Computed values

DFT-PBEsol predicts that substitutional vanadium on the tungsten site in RbWCl6 (R-3m, #166) (1 out of 4) (remark: doubtful: the cells may be in different spin or electronic states, so their differences needn't come from the stated change) has an average DOS within approximately ±0.4 eV of the Fermi level of 0.563 states/eV per atom. DFT-PBEsol gives Rb2Mg3GeP4 (C222, #21) a computed largest gap near E_F of 0.887 eV and a computed energy separation between the highest filled and lowest empty states of 0.887 eV. PBEsol+D3 predicts that a neutral missing iodine atom (v_I) in K2TeI4 (I4/mmm, #139) (periodic cell with 28 atoms) has a total spin moment per cell of 1 μB and a largest local magnetic moment (spin contribution) of 0.572 μB. HSEsol predicts that the (110) face of MoPt3 (Pmmm, #47) (4.5-Å-thick slab) has a computed E_g of 0.00 eV. MS2 gives a neutral missing barium atom (v_Ba) in BaSnO3 (R-3, #148) (supercell size: 40 atoms, reference: pure elements) (remark: doubtful: it includes the strain energy of another functional's geometry) a formation energy E_f of 7.82 eV. DFT-PBEsol predicts that RuCoNiAl (I-4m2, #119) has an elastic tensor component C12 of 203.8 GPa, an elastic tensor component C13 of 183.3 GPa, an elastic tensor component C33 of 241.6 GPa, an elastic tensor component C44 of 122.1 GPa, a largest local magnetic moment (spin contribution) of 1.285 μB and a ν (Hill average) of 0.353. rev-vdW-DF2 predicts that a sheet of ordered SnS0.5Se1.5 (P-1, #2) (1 layer thick) has an electron affinity of 5.51 eV. r2SCAN+SOC gives La2NiAu3Ge4 (P-4m2) an average DOS within approximately ±0.4 eV of the Fermi level of 0.456 states/eV per atom. DFT (r2SCAN) predicts that a neutral Ga vacancy in Ca3RhGa3Ge2 (P-62m) (27-atom cell, from the pure elements) has a formation energy E_f of 1.70 eV. hybrid DFT (HSE06) gives the (010) face of La2CoPtGe4 (Amm2, #38) (8.6-Å-thick slab) a WF of 3.73 eV. DFT (r2SCAN) gives the (100) face of NbRh (Pmma, #51) (20.4-Å-thick slab) a WF of 4.22 eV. DFT (r2SCAN) predicts that a neutral missing titanium atom (v_Ti) (16-fold site) in Ti7Al6 (R-3m, #166) (periodic cell with 52 atoms) has an average DOS within approximately ±0.4 eV of the Fermi level of 0.753 states/eV per atom. rVV10 predicts that a sheet of SnTe (Pnma, #62) (2-layer-thick film) has a cleaving energy of 0.47 J/m². hybrid DFT (HSE06) predicts that a neutral missing bismuth atom (v_Bi) in ZrBi (P213, #198) (periodic cell with 32 atoms) has an average DOS within approximately ±0.4 eV of the Fermi level of 0.472 states/eV per atom. EAM (force field) gives Cu8Ti2Pt (C2/m) a volume per atom of 12.8 A^3/atom. hybrid DFT (HSE06) gives BaSrPdGa (R3m) a computed E_g of 0.00 eV.